Computed values

- MgZnGe2O6 (C2/c): r²SCAN ω_max(Γ) of the simulation cell 842.0 cm^-1, E_mix (ref. MgGeO3 and ZnGeO3, both C2/c) -2.723 meV/atom
- C2BrNO (P-1): r²SCAN+D3(BJ)-ATM heat of formation -0.03 eV/atom
- RuW5N6 (P-6m2): HSE heat of formation 0.09 eV/atom
- Al2Ga3N4Sb (R3m): SevenNet-l3i5 (machine-learned potential) (remark: without LO-TO splitting) ω_max(Γ) 709 cm^-1
- hafnium monosilicide (Cmcm): LDA electronic density of states near the Fermi level (within about 0.2 eV) 0.259 states/eV per atom
- beta-molybdenum monoboride (Cmcm), +2.4% biaxial strain parallel to (100): MACE-MPA-0 (machine-learned potential) wavenumber of the lowest-lying optical phonon at the Brillouin zone centre (negative if imaginary) 154.0 cm^-1
- Sc3Te2Se (P-3m1): GGA-PBEsol average volume per atom 22.8 Å³ per atom
- InAu2Ba (R-3m): PET-OMat-S (machine-learned potential) bulk modulus 45 GPa